HSE06 ΔSCF on r2SCAN+rVV10 geometries predicts that a surface Al atom (bonded to 4 O, and to Si of the adsorbate; 1.4 Å below the adsorbate-free surface's top heavy atom) beside reacted SiH2 (turned into H3OSi (with OH from the slab, on Al)) on Al₂O₃ (amorphous, 7.2 surface OH per nm²) (coverage 0.90 per nm²) (remark: its lab check passed, but had no case like this; one small patch, and a learned potential made the glass; the surface is metastable, as it has a lower form; its calibration, in a metal, may not carry over; other products may be lower) has an Al 2p3/2 binding energy (referenced to the vacuum level of the adsorbate-free surface, calibrated to one measured line) of 79.22 eV. r2SCAN ΔSCF on r2SCAN+rVV10 geometries gives an Al atom (in C2H5Al; bonded to C, and to 2 O of the surface) of the adsorbed product of the step O-H* + O-AlEt2* → (O)2AlEt* + C2H6 (earlier: AlEt3 monomer binds at O-H and loses Et as C2H6) on amorphous SiO2 with 4.1 OH per nm² (coverage 0.69 per nm²) (remark: its lab check passed, but had no case like this; one small patch, and a learned potential made the glass; the surface is metastable, as it has a lower form; its calibration, in a metal, may not carry over; the product may have lower forms) an Al 2p3/2 binding energy (referenced to the vacuum level of the adsorbate-free surface, calibrated to one measured line) of 80.57 eV. r2SCAN ΔSCF on r2SCAN+rVV10 geometries gives an Al atom (in CH3Al; bonded to C, and to 3 N of the surface) of the adsorbed product of the step N-H* + N-AlMe2* → (N)2AlMe* + CH4 (earlier: AlMe3 monomer binds at N-H and loses Me as CH4) on AlN(10-10), with one NH2 on each top Al and one H on each top N (coverage 1.08 per nm²) (remark: its lab check passed, but had no case like this; its calibration, in a metal, may not carry over; the product may have lower forms) an Al 2p3/2 binding energy (referenced to the vacuum level of the adsorbate-free surface, calibrated to one measured line) of 77.57 eV. PBEsol ΔSCF on r2SCAN+rVV10 geometries predicts that a surface Al atom (bonded to 6 Ru and 3 Al, and to Si of the adsorbate; 0.1 Å below the adsorbate-free surface's top heavy atom; one of 2 alike) beside intact adsorbed SiH3 on clean (110)-oriented RuAl surface (coverage 1.00 per nm²) (remark: its lab check passed, but had no case like this; partly dissociated, with a bond stretched by over 18%; its calibration, in a metal, may not carry over; at best metastable, as a reacted form is lower) has an Al 2p3/2 binding energy (referenced to the Fermi level, calibrated to one measured line) of 71.73 eV.